Computed values

Q: What does r2SCAN+rVV10 give for the (10-3) surface of NaInI4 [P21/c] (ending in Na0.5I (out of NaInI4) over Na0.5InI3 (out of NaInI4) and NaInI4)?
A: The tensile surface stress averaged over directions is 0.0 N/m.

Q: What does r2SCAN with HSE06 band edges give for a Co-for-Al substitution (CoAl) in Al2Ge2O7 [C2/c, no. 15]?
A: The zero phonon line (hole capture at charge -1) is 3.59 eV, the relaxation energy (hole capture at charge -1) is 0.92 eV, the mean phonon energy (hole capture at charge -1) is 86 meV, the lower bound on the Huang Rhys factor (hole capture at charge -1) is 10.6, the classical barrier to nonradiative capture (hole capture at charge -1) is 1.95 eV and the emission peak if radiative (hole capture at charge -1) is 2.67 eV.

Q: What does r2SCAN with HSE06 band edges give for a Sb-for-Sn substitution (SbSn) in Zn2Sn2AsP3 [C2, no. 5]?
A: The emission width at 300 K (hole capture at charge 0) is 0.28 eV.

Task: estimate the r2SCAN with HSE06 band edges result for Zn on Ga's site in AgZn3GaS5 [P1] (site 1a at 0.01 0.19 0.6, in the growth that favours it most) (remark: further charges may be stable).
Answer: formation energy with Fermi level in mid gap -0.08 eV